Simulation summary

(CH3)3CNH2* dissociation to CH3C(CH2)(CH3)NH2* + H* on CO/Mo(110) with 10.7 CO species/nm², 1.12 nm² surface supercell; optB88-vdW//rev-vdW-DF2 (remark: the same calculation in rev-vdW-DF2 missed its lab check on clean surfaces' barriers); activation barrier from the adsorbed reactant: 1.00 eV
OsAl in Pm-3m, #221, free-standing (111) nanofilm (thickness 1.82 nm), 21-atomic-layer slab, Al termination on both surfaces, 300 K, current ∥ [10-1], atomic-sphere projection; r2SCAN meta-GGA; share of the ballistic conductance (layer 1 from the top, Al): 1.3 %; share of the ballistic conductance (layer 2 from the top, Os): 10.7 %; share of the ballistic conductance (layer 3 from the top, Al): 0.4 %; share of the ballistic conductance (layer 4 from the top, Os): 9.3 %; share of the ballistic conductance (layer 5 from the top, Al): 0.3 %; share of the ballistic conductance (layer 6 from the top, Os): 9.6 %